When the neutral V_O defect in triclinic Bi4Ti9O18 (P-1) is calculated with DFT (r2SCAN), the M_tot(with vacancy) − M_tot(pristine) is 0.00 μB.
We ran r2SCAN+rVV10 on trigonal K6MgTa2(PO4)6 (P3) and found that its theoretical density is 3.39 g/cm3, its ΔE vs. competing phases is 28 meV/atom and its cohesive energy (E_coh) is 5.55 eV per atom.
When a (201)-oriented monoclinic CdAl16Sn7O32 surface (Pm) is calculated with DFT (r2SCAN) (remark: may be polar), the surface energy is 1.2 J m-2.
We ran DFT (r2SCAN) on a (001)-oriented orthorhombic Ta3W surface (Immm) and found that its surface energy is 2.9 J m-2.
We ran DFT (r2SCAN) on monoclinic Sr5In (P2_1/c) and found that its cell volume per atom is 49 Å3/atom.
When Cu6PtO8 (C2/m) is calculated with DFT (r2SCAN), the compression modulus is 73 GPa.
When cubic SnSe2 (Fd-3m) is calculated with hybrid DFT (HSE06), the calculated smallest direct gap is 1.17 eV. Measurements on SnSe2 (CdI2 type, P-3m1) find a smallest direct gap of 1.62 eV (single crystal, 300 K, forbidden direct transitions, optical absorption edge).
We ran r2SCAN+rVV10 on rhombohedral Cu2NiSn3S8 (R-3m) and found that its cell volume per atom is 19 Å3/atom.
When hexagonal ScCr5Te9 (P6_322) is calculated with r2SCAN+rVV10, the shear modulus of elasticity is 31 GPa and the E-modulus is 78 GPa.
When a (20-1)-oriented monoclinic Mn3SnSb surface (C2/m) is calculated with DFT (r2SCAN), the work function Φ is 4.3 eV.
When orthorhombic La4Co3Si3 (Amm2) is calculated with DFT (r2SCAN), the ΔEf is -0.5 eV per atom.
We ran r2SCAN+U on triclinic Ag6Mn5AuF36 (P-1) and found that its compression modulus is 31 GPa.
We ran DFT (r2SCAN) on a dilute Sb solute in WSi (P213) and found that its dissolution energy of antimony is 1.64 eV, its solution enthalpy ΔH_sol of Sb at the solid solubility limit is 1.64 eV, its misfit volume of Sb is 8.4 Å³ and its ΔH_sol(saturation) − ΔH_sol(elemental reference) is 0.00 eV.
We ran DFT (r2SCAN) on MoFe6Sn4 (I4/mmm) and found that its largest site-resolved magnetic moment is 2.85 μB, its saturation magnetization is 0.00 T, its absolute value of the spin polarization at EF is 0.00 % and its energetic preference for ferromagnetism over the lowest-lying alternative ordering is -8 meV per magnetic atom.
We ran DFT (r2SCAN) on a (01-15)-oriented rhombohedral In2Al2C surface (R-3m) and found that its surface energy is 0.5 J m-2.
We ran r2SCAN+U on a neutral O vacancy in LiCrSiO4 (Cmcm) (O-rich) and found that its formation enthalpy is 5.8 eV.
We ran PBE0 on monazite-type NdAsO4 and found that its ΔEf is -2.5 eV per atom.
When the Li_Be defect in rhombohedral Be4BPS4 (R3m) is calculated with a hydrogen-like model (on r2SCAN's band mass) (remark: a hydrogen-like estimate), the ionisation energy of the defect's deepest level with respect to the closer band edge is 0.17 eV and the dopant acceptor ionization energy EA − EV is 0.17 eV.
We ran r2SCAN, harmonic on monoclinic Sr3LaAlNb4SiO14 (P2_1) and found that its minimum optical phonon frequency at q = 0 (r2SCAN, imaginary given as negative) is 30 cm^-1, its ω_max(Γ) (r2SCAN, no LO-TO splitting) is 1021 cm^-1, its minimum r2SCAN phonon frequency at cell-doubling zone-boundary points (negative if imaginary) is 19 cm^-1, its frequency of the most unstable phonon mode from r2SCAN (negative, or 0 if all modes are stable) is 0 cm^-1, its max. phonon freq. (r2SCAN) is 1042 cm^-1 and its average phonon frequency ⟨ω⟩ calculated with r2SCAN is 380 cm^-1.
When rhombohedral Ba3As2Se6 (R3c) is calculated with r2SCAN+rVV10, the net spin moment is 0.0 μB/atom.
When Ca26CdC27Se9 (P3m1) is calculated with B3LYP, the ΔEf is -0.7 eV per atom.
We ran r2SCAN+U+rVV10 on the (111) surface of VO[BO2F(OH)] (P-1) and found that its surface energy is 0.2 J m-2.
When rhombohedral Ba4ZrSe6 (R-3c) is calculated with DFT (r2SCAN), the theoretical density is 5.22 g/cm3, the ΔE vs. competing phases is -15 meV/atom and the cohesive energy (E_coh) is 4.84 eV per atom.
We ran DFT (r2SCAN) on rhombohedral LuSe (R3m) and found that its ΔEf is -1.8 eV per atom.
We ran DFT (r2SCAN) on Mg3Zn2O5 (I4/mmm) and found that its ΔEf is -2.4 eV per atom.
We ran DFT (r2SCAN) on triclinic In7GeCAs7S32 (P1) and found that its theoretical density is 3.29 g/cm3, its ΔE vs. competing phases is 113 meV/atom and its cohesive energy (E_coh) is 3.23 eV per atom.
When rhombohedral SnGe17As2 (R3m) is calculated with r2SCAN+rVV10, the compression modulus is 57 GPa.
We ran DFT (r2SCAN) on a (10-11)-oriented rhombohedral Mo6Se7 surface (R3) (remark: on the first side of (10−11), N next to Mo, H to Se) and found that its r²SCAN barrier height ΔE‡ for dissociating adsorbed NH3 is 0.98 eV, its transition-state (TS) energy for NH3 splitting at the r2SCAN level is -0.43 eV and its r²SCAN co-adsorption energy of adjacent NH3 fragments is -1.17 eV.
When Ag2BiCu4O8 (C2/m) is calculated with DFT (r2SCAN), the compression modulus is 120 GPa.
We ran hybrid DFT (HSE06) on hexagonal RbTaW2Se6 (P-62m) and found that its calculated bandgap energy is 1.5 eV.
We ran DFT (r2SCAN) on trigonal Cs3NaW2S8 (P-3m1) and found that its compression modulus is 15 GPa.
We ran the filling of voids (a learned potential's choice of filling) on orthorhombic Sr29La2O32 (Cmmm) (element: He) and found that its inserted He per f.u. is 1.